the dissociation of adsorbed H₂O into adsorbed OH and H on Ru(101̄5) with 1.8 preadsorbed ethylbenzene molecules per nm² (1.69 nm² cell, PhEt: ethylbenzene) was studied in harmonic transition-state theory on r²SCAN+rVV10//rev-vdW-DF2 (remark: the same calculation in rev-vdW-DF2 missed its lab check on clean surfaces' barriers; any barrier to entering the layer is left out), where its log10 of the reaction probability per collision from the gas (300 °C, if the layer doesn't block it) equals -1.3.
the elementary step CH₃CH(CH₃)OH* → CH₃CH(CH₃)O* + H* on Ir(111) precovered with 1.9 cyclopentadienyl groups per nm² (1.61 nm² cell) was studied in harmonic transition-state theory on rev-vdW-DF2 (remark: this method missed its lab check on clean surfaces' barriers; the layer has a lower arrangement that the search missed; any barrier to entering the layer is left out; may be too fast, as any rise to the separated fragments isn't counted), where its log10 of the reaction probability per collision from the gas (300 °C, if the layer doesn't block it) equals -2.4.